Simulation summary

Calculations on holes in BiLa$_2$O$_5$ (P2$_1$/c) with HSE06 + spin-orbit coupling yield a highest power factor over relaxation time (300 K) of 12 ×10¹⁰ W/(m K² s), a highest power factor over relaxation time (600 K) of 18 ×10¹⁰ W/(m K² s) and a highest power factor over relaxation time (900 K) of 16 ×10¹⁰ W/(m K² s).
With DFT (r2SCAN), we obtain for the Mo 3d core level of MoWSe$_4$ (P$\bar{6}$m2) (reference: molybdenum, in space group 229) a binding energy from the valence band top of 228.36 eV, a binding energy shift of 0.46 eV, an initial state part of the shift of 0.31 eV and a screening part of the shift of 0.14 eV.
With r2SCAN+U, we obtain for IrNi$_2$MgO$_6$ (R3) (at 300 K) a lattice thermal conductivity within one 100 nm grain (a) of 6.2 W/(m K), a lattice thermal conductivity within one 100 nm grain (b) of 6.2 W/(m K) and a lattice thermal conductivity within one 100 nm grain (c) of 6.0 W/(m K).
With DFT (r2SCAN), we obtain for MoLi$_6$N$_4$ (P4$_2$/nmc) a mean on site force constant (Li) of 81 N/m, a mean on site force constant (Mo) of 743 N/m and a mean on site force constant (N) of 244 N/m.